Computed values

Crystal, Case, Theory, Remark, Initial-state chemical shift of the In 1s binding energy from its mean in the defect-free film [eV], "In 1s binding energy shift in the initial-state approximation, relative to the same atom without the defect [eV]"
amorphous InGaZnO4, "In atom (with a share of the trapped electrons; neighbours O at 2.19, 2.21, 2.27 and 2.40 Å; nearest metal Zn at 3.09 Å; 2.66 Å from the defect) at interstitial H (charge -1; as a hydroxyl; nearest metals Ga at 2.3 Å, Ga at 2.4 Å, Zn at 2.4 Å, In at 2.6 Å and Zn at 2.7 Å)", r²SCAN, "not checked against measurements; a learned potential made the glass; it may ionize in a larger cell; metals trap two of the electrons, and in HSE06 such forms are almost never as stable as charge +1; includes a lasting rearrangement of the glass; without the cell's charged background, about 0.2 eV higher per unit of positive charge; with the core hole its sign may differ", 0.27, 0.30
amorphous In-Ga oxide (In:Ga = 1:1), "In atom (bonded to 6 O; 3.45 Å from the defect) at an O vacancy holding two H (charge 0; as two H on metals; the missing O was bonded to 1 In and 2 Ga; nearest metals Ga at 1.8 Å, In at 2.1 Å, Ga at 2.9 Å, Ga at 3.0 Å and Ga at 3.3 Å)", r²SCAN, not checked against measurements; a learned potential made the glass; includes a lasting rearrangement of the glass; with the core hole its sign may differ, -0.24, -0.01
a-InGaZnO (In:Ga:Zn = 5:1:6), "In atom (bonded to 5 O; 2.56 Å from the defect) at an O vacancy holding one H (charge +1; as H on metal; the missing O was bonded to 3 In; nearest metals In at 2.1 Å, In at 2.3 Å, In at 2.6 Å, In at 2.9 Å and In at 3.3 Å)", r²SCAN, "not checked against measurements; a learned potential made the glass; without the cell's charged background, about 0.2 eV higher per unit of positive charge; with the core hole its sign may differ", 0.48, 0.58
In₂O₃ with an amorphous structure, "In atom (bonded to 4 O and 1 H; to 5 O without the defect; 1.90 Å from the defect) at interstitial H (charge -1; as H on metal; nearest metals In at 1.9 Å, In at 1.9 Å, In at 2.6 Å, In at 2.6 Å and In at 3.8 Å)", r²SCAN, "not checked against measurements; a learned potential made the glass; usually not the lowest form at this charge; without the cell's charged background, about 0.2 eV higher per unit of positive charge; with the core hole its sign may differ", 0.00, -0.27